Simulation summary

| Compound | Symmetry | System | Theory | Remark | Result |
|---|---|---|---|---|---|
| monoclinic ordered Hf<sub>0.5</sub>Zr<sub>0.5</sub>O<sub>2</sub> | Pc | under 4 GPa pressure | r2SCAN meta-GGA | doubtful | hole mass (harmonic mean over directions) 3.130 m_e |
| orthorhombic BTO | - | -2.4% biaxial strain parallel to (001) | DFT-LDA | - | hole mass (harmonic mean over directions) 1.226 m_e |
| orthorhombic B<sub>2</sub>NP | Amm2 | under 1 GPa pressure | rVV10 | doubtful | hole mass (harmonic mean over directions) 0.489 m_e |
| TlAlF4 | I4/mcm | +0.75% biaxial strain in the (110) plane | DFT (PBE) | doubtful | hole mass (harmonic mean over directions) 1.317 m_e |
| SnSSe | - | two-dimensional crystal, uniaxial strain of +2.4% parallel to the shortest primitive vector | optB88-vdW | - | hole mass (harmonic mean over directions) 0.389 m_e; energy relative to the unstrained cell 4.191 meV/atom; uniaxial stress, positive in tension 1.286 N/m |
| Lu2TaPO8 | Cm | - | r2SCAN meta-GGA | - | hole mass (harmonic mean over directions) 2.946 m_e |
| tetragonal ZrTiPb<sub>2</sub>O<sub>6</sub> | P4/mmm | - | AM05 | - | hole mass (harmonic mean over directions) 0.433 m_e |
| rhombohedral KNbO3 | R3m | +0.8% biaxial strain in the (0001) plane | WC | - | hole mass (harmonic mean over directions) 1.730 m_e |
| trigonal Ti<sub>3</sub>SrBa<sub>2</sub>O<sub>9</sub> | P-3m1 | [11-20] axis strained uniaxially by -2% | vdW-DF2 | - | hole mass (harmonic mean over directions) 1.226 m_e |
| rhombohedral GaIn<sub>2</sub>AlO<sub>6</sub> | R3 | - | DFT (PBE) | - | hole mass (harmonic mean over directions) 1.759 m_e |
| monoclinic Ge<sub>2</sub>Sc<sub>2</sub>S<sub>2</sub>Te<sub>3</sub> | Cm | - | r2SCAN meta-GGA | - | hole mass (harmonic mean over directions) 0.356 m_e |
| tetragonal ScNbO<sub>4</sub> (scandium niobate) | P-4m2 | - | r2SCAN meta-GGA | - | hole mass (harmonic mean over directions) 1.380 m_e |